Calculated properties

Task: estimate the WC result for Fe3TiSi2 (P-3m1, no. 164) (remark: doubtful: it includes the strain energy of another functional's geometry).
Answer: FeSi–FeTi mixing energy (Pm-3m endmembers as reference) -179.0 meV/atom